Simulation summary

When Mn substituting for Cr in Cr (space group Im-3m) (1 in 32) is calculated with SevenNet-l3i5 (machine-learned potential), the substitutional energy is -0.2 eV.
We ran HSE06 hybrid DFT on V_K^× in RbKNaSb (space group F-43m) (32-atom simulation cell) and found that its largest on-site spin moment is 0.088 Bohr magnetons.
When La2Co5IrRh4 (space group C2/m) is calculated with DFT (PBEsol), the mass per unit volume is 10.55 g/cm^3, the average nearest-neighbor distance ⟨dNN⟩ is 2.562 Å, the unit-cell edge length a is 9.959 Å, the b-axis length is 8.369 Å, the c-axis lattice parameter is 5.098 Å and the conventional-cell β is 119.4 deg.
Experimentally, InN (P63mc) has a band gap of 0.69 eV. We ran HSE06 hybrid DFT on rocksalt InN (space group Fm-3m) and found that its computed max. energy gap near EF is 0.978 eV and its computed electronic gap between occupied and empty levels is 0.978 eV.
We ran DFT (PBEsol) on the (11-20) surface of VTi3C3N (space group R3m) (6.0 Å film) and found that its work function φ is 3.9 eV.
We ran HSE06 hybrid DFT on the (001) face of Na3LiWO5 (space group P-1) (d_slab = 14.1 Å) and found that its average nearest-neighbor distance ⟨dNN⟩ is 2.005 Å, its distance between the top and bottom atomic planes of the slab is 13.23 Å and its min. internuclear distance is 1.785 Å.
We ran BEEF-vdW on Mg4GaSn5 (space group P4/mmm) (remark: doubtful: it includes the strain energy of another functional's geometry) and found that its formation enthalpy is 0.0 eV per atom.
We ran HSE06 hybrid DFT on a neutral Rh interstitial in YRh2As2 (space group P4/nmm) (30-atom cell) and found that its density of electronic states g(E) within roughly 0.4 eV on either side of the Fermi level is 0.399 states/eV per atom.